First-principles data

1. the gas-phase dissociative electron attachment e⁻ + CoBr(CO)2 → Co(CO)2 + Br⁻: ωB97M-V//ωB97X-D3(BJ) (remark: not checked against measurements; the double hybrid and the other functionals disagree) thermochemical threshold energy at 0 K 0.12 eV
2. electron-induced loss of a singly charged fluorine cation from gas-phase IrF2Cl2 leaving neutral IrFCl2 and 2 free electrons: PBE0-D3(BJ)//ωB97X-D3(BJ) (remark: not checked against measurements) thermochemical threshold energy at 0 K 20.80 eV
3. F-atom loss on electron ionization of gaseous SiHFBr (products: SiHBr⁺ + F + 2 e⁻): B2GP-PLYP-D3(BJ)//ωB97X-D3(BJ) (remark: not checked against measurements) thermochemical threshold energy at 0 K 13.99 eV
4. gas-phase ion-pair formation e⁻ + MeOCH2CH2OMe → CH3OCH2CH2O⁺ (as loosely held pieces) + CH3⁻ + e⁻, parent molecule: 1,2-dimethoxyethane: PBE0-D3(BJ)//ωB97X-D3(BJ) (remark: not checked against measurements) thermochemical threshold energy at 0 K 9.51 eV